DFT results

We ran LDA+U on AuCuSO in R3m (on the lattice of LaCuSO) and found that its density of states within about 0.2 eV of the Fermi energy is 0.628 states/eV per atom and its ⟨vF⟩ is 2.788 10⁵ m/s.
When rhombohedral BaCl₆V in R3̄, No. 148 is calculated with HSE, the highest spin magnetic moment among all atomic sites is 1.030 μ_B.